[optB86b-vdW on r2SCAN geometries] Ti2N (titanium nitride) (P42/mnm), copper diffusing by the vacancy mechanism, substituting for Ti, as a complex with a vacant Ti site (remark: not checked against measurements; activation energies built on it missed their lab check): 3D migration barrier = 2.21 eV, E_saddle,max (solute hops) − E_min (solute–vacancy pair) = 0.56 eV
[transition-state theory on ωB97M-V//r2SCAN+rVV10] methylated amorphous SiO2 as a model for SiOCH, with 2.8 Si–CH3 nm⁻² and 1.4 OH nm⁻², reaction O-H* + Zr(NMe2)4 → O-Zr(NMe2)3* + HNMe2 (Zr(NMe2)4 = tetrakis(dimethylamido)zirconium), 1.45 nm² supercell, gas pressure 10 Pa (remark: r2SCAN+rVV10 missed its lab check on sticking probabilities; an upper limit; no saddle was found; one patch of a glass that a learned potential made; the slab may have a lower form): log₁₀ of the net reaction rate per surface site (s⁻¹) at 150 °C, side reactions ignored = 4.2, log₁₀ of the net reaction rate per surface site (s⁻¹) at 250 °C, side reactions ignored = 4.1, log₁₀ of the net reaction rate per surface site (s⁻¹) at 350 °C, side reactions ignored = 4.1, log₁₀ of the net reaction rate per surface site (s⁻¹) at 450 °C, side reactions ignored = 4.1
[LAK on r2SCAN geometries] amorphous 5:1:6 indium-gallium-zinc oxide, Zn atom (bonded to 4 O; 3.55 Å from the defect) at an O vacancy (charge 0; the missing O was bonded to 2 In and 2 Zn; nearest metals In at 1.4 Å, Zn at 2.2 Å, Zn at 2.6 Å, Zn at 2.6 Å and In at 2.7 Å) (remark: such values missed their lab check; a learned potential made the glass): electric quadrupole interaction constant C_Q(⁶⁷Zn) = 11.5 MHz
[rev-vdW-DF2//r2SCAN+rVV10] clean (100)-oriented TiN surface, tricarbonyl(trimethylenemethane)ruthenium adsorbed on a full inhibitor layer of pyridine (bound by pyridine → C5H4N* + ½ H2; 4.5 per nm²), less one molecule per cell,, simulation cell cross-section 1.78 nm² (remark: not checked against measurements): adsorption energy for molecular (undissociated) adsorption, negative if favorable = -0.39 eV
[rev-vdW-DF2//r2SCAN+rVV10] amorphous Si3N4 with 4.3×10¹⁴ cm⁻² NH2 and 4.3×10¹⁴ cm⁻² NH, reaction Ru(PhEt)(Et-chd) → Ru(PhEt)* + Et-chd (Ru(PhEt)(Et-chd) = (1-ethyl-1,4-cyclohexadiene)(ethylbenzene)ruthenium) at a full inhibitor layer of acetic acid (bound by AcOH + NH2* → C2H3O2* + NH3; 4.3 per nm²), simulation cell cross-section 1.16 nm² (remark: not checked against measurements; a spectator ligand has slipped on or left its metal; its edge-sharing tetrahedra may be unusually reactive; one patch of a glass that a learned potential made; the separated products may be too high; the slab has a lower form): overall reaction energy, separated reactants to separated products = 2.32 eV
[rev-vdW-DF2//r2SCAN+rVV10] OH/H-terminated Si(100)-(2×1), one OH and one H per dimer, with the OH groups all on one side of the row, etch step (*Si)2(*SiH)Si(OH) + HF(g) + HF(g) → (*Si)2(*SiH)SiF + HF(g) + H2O(g) (HF replacing OH, with a second HF as the proton's relay), 1.18 nm^2 surface supercell (remark: r2SCAN+rVV10 missed its lab check on barriers; a barrierless path may exist; a higher saddle may lie on the way; the saddle covers only a later part of the step): energy barrier from the adsorbed state = 0.52 eV, transition-state energy relative to the separated reactants = -0.63 eV, overall barrier including desorption (largest rise from any state to a later one) = 0.82 eV
[a collision-limit estimate on r2SCAN-D4//PBE0-D3(BJ)] the gas-phase reaction Co(hfac)3 → Co(hfac)2 + hfac, hfac: hexafluoroacetylacetonato (remark: not checked against measurements; the functionals disagree widely): log10 k∞ (s⁻¹), upper bound, 200 °C = -6.0, log10 k∞ (s⁻¹), upper bound, 300 °C = -0.7, log10 k∞ (s⁻¹), upper bound, 400 °C = 2.9
[LAK on r2SCAN geometries] amorphous oxide of In and Zn in the atomic ratio 2:1, O atom (bonded to 3 In and 1 Zn at 2.06 to 2.35 Å), defect-free quenched configuration #2 (remark: such values missed their lab check; a learned potential made the glass): nuclear quadrupole coupling constant C_Q of ¹⁷O = 3.93 MHz
[r2SCAN+rVV10] Gd-doped tetragonal (P42/nmc) ZrO2 with Gd on 6.25% of cation sites and compensating vacancies on 1.56% of O sites, film constrained in plane to the (111) net of the polar phase, biaxially strained by -3%, own lowest-energy orientation, alloy modeled by one Zr30Gd2O63 SQS (remark: this method missed its lab check; the tetragonal cell is distorted, and is tetragonal only on average): energy relative to the antipolar Pbca film = -37.2 meV per formula unit
[rev-vdW-DF2] AlI2 on Al-terminated θ-CuAl2(001): work function shift on adsorption at 1 adsorbate per 1.46 nm² = 0.26 eV, highest-frequency harmonic mode of the adsorbate = 287 1/cm
[ωB97M-V/SMD//B3LYP-D4 with 12 explicit outer waters and a learned potential's vibrations] aqueous conversion of [Ti(C4H5NO4)(OH)2(H2O)] (octahedral, singlet, ligand bound by 1 amine N and 2 carboxyl O) to [TiO(C4H5NO4)(H2O)3] (pentagonal bipyramidal, singlet, ligand bound by 1 amine N and 2 carboxyl O), balanced by liquid water; ligand, in any protonation state: iminodiacetate (remark: not checked against measurements; unsure by about 10 kJ/mol): change in standard Gibbs free energy at 25 °C = 7.0 kJ mol⁻¹
[r2SCAN+rVV10] clean α-Al2O3(0001) surface, Cl atom (bonded to Al of the surface) of reacted Cl2 (split into Cl (on O) and Cl (on Al)), adsorbed at an areal density of 0.73/nm² (remark: other products may be lower): bond length between adsorbate Cl and surface Al = 2.13 Å, height along the surface normal, measured from the adsorbate-free slab's topmost heavy atom = 2.6 Å
[PBE0-D3(BJ)//ωB97X-D3(BJ)] the gas-phase dissociative ionization e⁻ + In(OSiH3) → In⁺ + SiH3O + 2 e⁻ (remark: not checked against measurements): thermochemical threshold at 0 K = 10.08 eV
[ωB97X-D3(BJ)] gaseous SiF2(NEt2)⁺, singlet, cation of: (diethylamido)difluorosilicon: zero-point energy EZP = 4.038 eV
[rev-vdW-DF2] the reaction CH3CH2OH* → CH3CH2O* + H* on Mo(110) precovered with 5.3 Br per nm², 1.12 nm² cell (remark: this method missed its lab check on clean surfaces' barriers; the layer rearranges into a higher form than its reference, and a lower one may exist; any barrier to entering the layer is left out): ETS relative to the gas-phase reactant = -0.26 eV
[r2SCAN-D4//ωB97X-D3(BJ)] gas-phase dissociative electron attachment e⁻ + VO(OMe)2 → V(OMe)2 + O⁻ (remark: not checked against measurements): thermochemical threshold at 0 K = 4.93 eV
[DD-RSH-CAM] diamond-cubic Ge (Fd-3m), interstitial boron atom (remark: a lower state may be missing; a further charge may be stable; this method missed its lab check): lowest value of q among the stable charge states = -1 e
[ωB97M-V//ωB97X-D3(BJ)] the gas-phase dissociation SbHF⁺ → SbH + F⁺ (remark: not checked against measurements): dissociation energy at 0 K = 12.97 eV
[binary-encounter-Bethe (BEB) theory on Hartree-Fock orbitals with an ωB97M-V threshold] gaseous Ge(NH2), name: amidogermanium (remark: not checked against measurements): σ_max (total electron-impact ionization) = 6.79 Å², electron ionization (EI) cross-section peak energy = 57 eV
[PBE0-D3(BJ)//ωB97X-D3(BJ)] the gas-phase dissociation ScH(OMe)2 → Sc(OMe)2 + H (remark: not checked against measurements): 0 K bond dissociation energy = 2.91 eV
[LC-ωPBE-D3(BJ)/SMD//B3LYP-D4] aqueous reaction between HF and SiF3-CH2SiH3 (a cluster analogue of SiC or SiCO) that breaks the Si–C linkage, associative attack at 1 molar etchant, with 3 more water molecules included explicitly (remark: this method missed its lab check): effective activation Gibbs energy at 25 °C (maximum rise above the lowest preceding minimum, reactants included) = 141.4 kJ mol⁻¹, decadic logarithm of the Eyring–Polanyi rate per bond in s⁻¹ at 25 °C with etchant at 1 mol dm⁻³ = -12.0
[rev-vdW-DF2] the reaction CH2CHC(O)CHCHCHCH* → CH2CHC(O)CHCHCHC* + H* on Ni(111) (remark: not checked against measurements; close to its periodic image, so may depend on the cell's size): reaction energy at infinite separation of the adsorbed species = -0.05 eV
[HSE06 (partly with r2SCAN force constants) + T-matrix and Boltzmann transport] zinc-blende AlP (F-43m), hydrogen atom occupying a phosphorus lattice site, charge state 0, off-center H resembling a vacancy-interstitial pair, defect density 1e20 cm⁻³, RTA at 300 K (remark: the same calculation in r2SCAN missed its lab check): cut-off frequency below which phonon modes account for 50% of the lattice heat conduction = 2.1 THz, phonon mean free path at 50% cumulative thermal conductivity = 200 nm
[ωB97M-V//r2SCAN+rVV10] SiMe4 adsorbed on amorphous InGaZnO4 with 6.9 OH per nm², undissociated, 0.86 molecules/nm² (remark: not checked against measurements; one small patch, and a learned potential made the glass; the surface is metastable, as it has a lower form): E_slab+ads − E_slab − E_ads,free = -0.60 eV
[HSE06 hybrid DFT] Na adatom on free-standing monolayer 2H-WSe2 (remark: such sites, shapes and spins missed their lab check): Na height above the top atomic layer in charge state 0 = 2.18 Å, Na Bader charge, charge state 0 = 0.84 e, net magnetic moment from spin at q = -1 = 0.0 μB, Na–Se bond length to the nearest neighbor (q = -1) = 2.81 Å, Na height above the top atomic layer in charge state -1 = 2.12 Å, Na Bader charge, charge state -1 = 0.84 e
[ωB97M-V//ωB97X-D3(BJ)] reaction ScCl2(NCO)⁺(g) → ScCl(NCO)(g) + Cl⁺(g) (remark: not checked against measurements): dissociation energy at 0 K = 7.56 eV
[LAK] intermetallic La3Os (Pnma), at the r2SCAN equilibrium geometry, lattice constants ordered c < a < b: average carrier speed at the Fermi level = 1.94 ×10⁵ m/s
[a collision-limit estimate on ωB97M(2)//PBE0-D3(BJ)] gas-phase reaction [InH2F]2 → 2 InH2F (remark: not checked against measurements): log10 k∞ (s⁻¹), upper bound, 200 °C = -3.2, log10 k∞ (s⁻¹), upper bound, 300 °C = 0.5, log10 k∞ (s⁻¹), upper bound, 400 °C = 3.1
[ωB97X-D3(BJ)] gaseous MoBr2(CO)2⁺, doublet, cation of: dibromodicarbonylmolybdenum: distance from central Mo to ligand Br = 2.316 Å, min. Mo-C distance (centre to ligand) = 2.033 Å, longest Mo–C distance from the central atom to a ligand = 2.066 Å, Br–Mo–Br valence angle = 126 °, smallest ∠(Br–Mo–C) = 105 °, largest bromine–molybdenum–carbon bond angle = 110 °
[r2SCAN meta-GGA] ordered Sc0.125Al0.875N (Cm), interstitial ruthenium atom, ordered alloy (remark: the spin is unsure; a lower state may be missing): Ru local moment for q = +3 (PAW sphere) = 0.66 μB, Ru local moment for q = +1 (PAW sphere) = 0.71 μB, Ru local moment for q = 0 (PAW sphere) = 1.52 μB, Ru local moment for q = -1 (PAW sphere) = 0.81 μB
[ωB97M-V//ωB97X-D3(BJ)] encounter complex for gas-phase conversion of MoO2Br2 and Zn(C2H5)2 into MoO2(C2H5)Br and Zn(C2H5)Br by ligand exchange, singlet state (remark: not checked against measurements): enthalpy minus the summed enthalpies of the isolated reactants, all at 298 K = -22.0 kJ mol⁻¹
[B2GP-PLYP-D3(BJ)//ωB97X-D3(BJ)] reaction GeClBr(g) + e⁻ → GeBr⁺(g) + Cl(g) + 2e⁻ (remark: not checked against measurements): thermochemical threshold at 0 K = 11.25 eV